Rb4U3O8(AsO4)2 (space group P21/m) by r2SCAN -> m_e*[001] 29 m₀
H5As3O10 (space group P-1) by r2SCAN+rVV10 -> electron mass 8° off the [1−1−1] direction 0.49 m₀, electron mass 22° off the [101] direction 0.57 m₀, electron mass 17° off the [110] direction 0.59 m₀